1. monoclinic Ge₂OF₂ in #12, positive charge carriers (holes): HSE06 with spin–orbit coupling peak relaxation-time-normalized power factor at 300 K 20 ×10¹⁰ W/(m K² s), peak relaxation-time-normalized power factor at 600 K 39 ×10¹⁰ W/(m K² s), peak relaxation-time-normalized power factor at 900 K 51 ×10¹⁰ W/(m K² s)
2. cubic intermetallic Tb₄MgIr in #216: DFT-r2SCAN electrical resistivity at 300 K 240.0 μΩ·cm
3. orthorhombic intermetallic SrAg₂ in #74: DFT-r2SCAN plasma frequency along the a axis 5.0 eV, plasma energy ħω_p in the b direction 4.1 eV, ωp (E ∥ c) 4.5 eV
4. rhombohedral strontium nickel platinum oxide Sr₃NiPtO₆ in #167: r2SCAN+U linear thermal expansion coefficient αa at 300 K 13.1 ppm/°C, axial thermal expansivity (1/b)(db/dT) at 300 K 13.1 ppm/°C, αc(300 K) 11.2 ppm/°C
5. beta-CuSCN in #186: DFT-r2SCAN √⟨u_c²⟩ of Cu at 298 K 0.106 Å, r.m.s. amplitude of thermal vibration of Cu transverse to the c-axis at T = 298 K 0.160 Å, √⟨u_c²⟩ of C at 298 K 0.100 Å, r.m.s. amplitude of thermal vibration of C transverse to the c-axis at T = 298 K 0.144 Å, √⟨u_c²⟩ of N at 298 K 0.100 Å, r.m.s. amplitude of thermal vibration of N transverse to the c-axis at T = 298 K 0.178 Å
6. tetragonal PdSi₃P₄ in #121: DFT-r2SCAN Fröhlich polaron constant α of conduction electrons 0.170, polaronic binding energy of a conduction electron 5.2 meV, polaron-renormalized electron effective mass 0.46 m₀, mean longitudinal optical phonon energy 30 meV
7. monoclinic PdGeS₃ in #12, at T = 600 K: r2SCAN+rVV10 phonon frequency at which cumulative κ_lat reaches 50% of the total 73 cm^-1, phonon frequency at which cumulative κ_lat reaches 90% of the total 143 cm^-1
8. hexagonal AcHS in #194: DFT-r2SCAN vibrational free energy F_vib at T = 50 K 76 meV/atom, vibrational free energy F_vib at T = 100 K 72 meV/atom, vibrational free energy F_vib at T = 200 K 58 meV/atom, vibrational free energy F_vib at T = 298 K 35 meV/atom, vibrational free energy F_vib at T = 600 K -68 meV/atom, vibrational free energy F_vib at T = 1000 K -257 meV/atom